Simulation summary

cubic perovskite BaO₃Zr, P4mm starting geometry | PBE | B0 149 GPa
CIn (Fm3̄m) | r2SCAN | B0 142 GPa
CO₆Si₂ (C2) | SevenNet-l3i5 (machine-learned potential) | B0 72 GPa
Li2InPb (Fm-3m) | LDA | B0 42 GPa
ordered Sn₀.₂₅Si₀.₇₅O₂ (Pmmm) | MACE-MPA-0 (machine-learned potential) | B0 246 GPa
MoO₆Ta₃ (R3) | PET-OMat-S (machine-learned potential) | B0 221 GPa
CsH (Pm3̄m) | PBE+D3(BJ) | B0 14 GPa [measured: bulk modulus 14.2 GPa (8-coordinate, high-pressure phase)]
GeTa (I4₁md) | PBE | B0 158 GPa